DFT results

clean (100) surface of germanium with p(2×2) ordering of buckled dimers, surface Ge atom (bonded to 3 Ge, and to Zr of the adsorbate; 0.4 Å below the adsorbate-free surface's top heavy atom) beside the adsorbed product of the step ZrCp(NMe2)3 → Zr(C5H5)(NMe2)2* + NMe2*, coverage 0.78 per nm²
functional: PBEsol ΔSCF on r2SCAN+rVV10 geometries
remark: its lab check passed, but had no case like this; a 3p hole stands in for the 3d one; the product may have lower forms
Ge 3d5/2 binding energy (referenced to the vacuum level of the adsorbate-free surface, calibrated to one measured line): 33.54 eV
Ge 3d5/2 relative binding energy (substrate line set to zero): -0.28 eV